Computed values

- CuAlTe2, sheet, +6% uniaxial strain in its plane, at right angles to a shortest lattice vector, other dimensions held: optB88-vdW VBM depth below vacuum 4.59 eV
- In3Ga3Se4Te2, freestanding sheet: DFT-PBE VBM depth below vacuum 5.67 eV
- MoSSe, freestanding sheet: rSCAN (remark: doubtful) VBM depth below vacuum 5.51 eV
- Sb2Se3 (antimony triselenide), freestanding sheet: MS2 VBM depth below vacuum 5.61 eV
- WMoSe4, freestanding sheet: WC VBM depth below vacuum 5.05 eV
- Sb2SeTe2, freestanding sheet, biaxial strain ε∥ = +3%: LAK (remark: doubtful) VBM depth below vacuum 5.09 eV
- W3S5Te, freestanding sheet, biaxial strain ε∥ = +1.5%: DFT-HSE06 (remark: doubtful) VBM depth below vacuum 5.50 eV
- SnTe (tin(II) telluride), freestanding sheet: HSE06@PBE VBM depth below vacuum 4.27 eV
- ZrPtSe4, freestanding sheet: DFT-HSE06 VBM depth below vacuum 5.59 eV
- HfZrS4, sheet, +1.5% biaxial strain in its plane: LAK VBM depth below vacuum 6.94 eV
- SnSSe, freestanding sheet, +1.5% in-plane uniaxial strain perpendicular to the shortest lattice vector: PBEsol+D3(BJ) (remark: doubtful) VBM depth below vacuum 6.42 eV
- BSb (boron antimonide), freestanding sheet: DFT-PBEsol VBM depth below vacuum 4.57 eV
- GeSb2Se2Te2, freestanding sheet: rev-vdW-DF2 (remark: doubtful) VBM depth below vacuum 5.95 eV
- SnPtS4, freestanding sheet, in the SnPtSe4 lattice: DFT-PBEsol VBM depth below vacuum 6.32 eV
- WTe2, sheet: rSCAN VBM depth below vacuum 4.91 eV
- Sb2Ge2S5, freestanding sheet: vdW-DF VBM depth below vacuum 5.72 eV
- InGaTe2, sheet: DFT-PBE (remark: doubtful) VBM depth below vacuum 5.40 eV
- BiSbSeTe2, freestanding sheet: r2SCAN+D3(BJ) (remark: doubtful) VBM depth below vacuum 5.14 eV
- W2Mo2Se3STe4, sheet, +1.5% biaxial strain in its plane: DFT-PBE (remark: doubtful) VBM depth below vacuum 5.46 eV
- ZrTiP2Cl2, sheet: MS2 (remark: doubtful) VBM depth below vacuum 6.67 eV
- Ti2Cl3Br3, freestanding sheet, biaxial strain ε∥ = +0.5%: PBE+rVV10L (remark: doubtful) VBM depth below vacuum 5.08 eV
- YInSe2Cl2, freestanding sheet: RPBE (remark: doubtful) VBM depth below vacuum 6.50 eV
- W2S3Se, freestanding sheet, biaxial strain ε∥ = +2%: DFT-HSE06 (remark: doubtful) VBM depth below vacuum 6.11 eV
- Bi2Sb2SeTe5, freestanding sheet, +3% uniaxial strain along the shortest lattice vector: RPBE VBM depth below vacuum 5.15 eV